Formula  System  Functional  Shortest bond from adsorbate N to surface Ta [angstrom]  Largest change in C–N bond distance upon adsorption [angstrom]  Largest adsorption-induced change in C-C bond length [angstrom]
aniline/TaC(100) (clean surface)  non-dissociative adsorption, θ = 0.78 nm⁻²  r2SCAN+rVV10  2.41  0.035  -0.012